## a-InGaZnO4 (low density, 5.24 g/cc), O atom (bonded to 2 In and 1 Zn; 2.52 Å from the defect) at interstitial H (charge -1; as a hydroxyl; nearest metals Zn at 2.5 Å, In at 2.7 Å, Zn at 2.7 Å, Ga at 3.0 Å and Zn at 3.2 Å)
r2SCAN results
remark: not checked against measurements; a learned potential made the glass; metals trap two of the electrons, and in HSE06 such forms are almost never as stable as charge +1; includes a lasting rearrangement of the glass; without the cell's charged background, about 0.2 eV higher per unit of positive charge; with the core hole its sign may differ
O 1s BE shift (initial state only) vs. mean O BE of the defect-free film: -0.73 eV
initial-state ΔBE(O 1s) vs. the same atom without the defect: -0.29 eV